Gd-doped wurtzite AlN with Gd on 33.3% of cation sites (Al32Gd16N48 SQS (one configuration), (0001) film strained biaxially by +1%, homogeneous +P to -P or reverse switching through the layered hexagonal structure) was studied in LDA (remark: the same calculation in r2SCAN+rVV10 missed its lab check; real films switch at far lower fields), where its Ec,int from the path's maximum slope, forward direction equals 27.9 MV/cm and its intrinsic coercive field from the maximum slope of the switching path, backward equals 28.4 MV/cm.

Within r²SCAN, Ge-doped polar orthorhombic Hf0.5Zr0.5O2 (Pca2₁) with Ge on 6.25% of cation sites (no applied stress, one quasirandom Hf15Zr15Ge2O64 supercell, single-domain homogeneous reversal by way of the T phase (P4_2/nmc)) (remark: the same calculation in r2SCAN+rVV10 missed its lab check; real films switch at far lower fields) is found to have an Ec,int from the path's maximum slope, forward direction of 8.0 MV/cm and an intrinsic coercive field from the maximum slope of the switching path, backward of 7.6 MV/cm.

La-doped wurtzite GaN with La on 25% of cation sites (no applied stress, one quasirandom Ga36La12N48 supercell, single-domain homogeneous reversal by way of the h-BN-type structure) was studied in r2SCAN+rVV10 (remark: this method missed its lab check; real films switch at far lower fields), where its Ec,int from the path's maximum slope, forward direction equals 34.6 MV/cm and its intrinsic coercive field from the maximum slope of the switching path, backward equals 33.5 MV/cm.

HfO2:(Al,F) in the polar Pca2₁ phase, 6.25% cation-site Al and 3.12% anion-site F (no applied stress, one quasirandom Hf30Al2O62F2 supercell, single-domain homogeneous reversal by way of the T phase (P4_2/nmc)) was studied in r²SCAN (remark: the same calculation in r2SCAN+rVV10 missed its lab check; the tetragonal structure is distorted; real films switch at far lower fields), where its Ec,int from the path's maximum slope, forward direction equals 15.7 MV/cm and its intrinsic coercive field from the maximum slope of the switching path, backward equals 17.7 MV/cm.